Task: estimate the PBEsol on HSE06 geometries result for the Al-vacancy pair (AlSi–VC) in 4H-SiC (4H polytype, charge 0, spin 1/2, on the hexagonal site of C and the quasi-cubic site of Si, about Cs symmetry, nucleus: C with 4 Si at 1.87 to 1.89 Å, 4.88 Å from the atom with the most spin, mean of 2 alike).
Answer: isotropic ¹³C hyperfine coupling constant 16.6 MHz, dipolar part of the ¹³C hyperfine interaction, (A∥ − A$_{iso}$)/2 2.47 MHz and integrated spin magnetization in the atom's Voronoi volume 0.029 electrons